Computed values

an O vacancy with added N near the interface of HfO2/SiO2 on Si(001), 0.1 Å into the amorphous SiO2 from interface 1, the upper (001) face of Si against SiO2 / DFT (r2SCAN) (remark: one site in one model; not checked against measurements) / reaction energy ΔE for passivation with a reservoir of N₂ molecules (Fermi level in the middle of the silicon band gap, negative when exothermic): -0.67 eV / passivation energy with NH₃, releasing 3/2 H₂ (negative if exothermic, Fermi level at Si midgap): 0.32 eV